First-principles data

Q: What does PBE+D3(BJ) give for Na2SO (space group #157)?
A: The effective mass of electrons is 0.49 m_e.

Q: What does PET-MAD-S 1.6 (machine-learned potential) give for NaAsF4 (space group #65) (remark: without LO-TO splitting)?
A: The highest-frequency Γ mode without LO–TO splitting is 460 cm⁻¹.

Q: What does PBE give for Au4Fe (space group #166)?
A: The electronic density of states near the Fermi level (within about 0.2 eV) is 0.599 states/eV per atom, the spin polarization near EF is -50.88 % and the highest spin moment of any atom is 2.998 μ_B.

Q: What does PBE+D3(BJ) give for Bi3SbTe6 (space group #8) (-1% biaxial strain in the (100) plane)?
A: The maximum distance from Bi to its first-shell neighbors is 3.235 Å and the lattice strain perpendicular to the (100) planes is 1.078 %.

Q: What does PBEsol give for AlAuNi2Sb2 (space group #160) (-1.2% biaxial strain in the (0001) plane)?
A: The lattice parameter along the a axis is 4.111 Å, the c-axis length is 21.36 Å, the mass per unit volume is 9.323 g cm⁻³, the mean NN distance is 2.533 Å, the shortest center-to-vertex distance in the Sb coordination polyhedron is 2.485 Å and the maximum distance from Sb to its first-shell neighbors is 3.003 Å.

Task: estimate the PBEsol result for VMo2CrN4 (space group P-6m2) (+3.6% shear strain between [11-20] and [0001]).
Answer: mean NN distance 2.028 Å, shortest center-to-vertex distance in the Cr coordination polyhedron 1.976 Å and maximum distance from Cr to its first-shell neighbors 2.060 Å

Q: What does PBE give for WCrO6 (space group P4/mmm) (at 3 GPa) (remark: doubtful)?
A: The volume is 13 Å³/atom.

Task: estimate the PBEsol result for Al2Ga2In3As7 (space group #160) (+1% biaxial strain in the (0001) plane).
Answer: volume 25 Å³/atom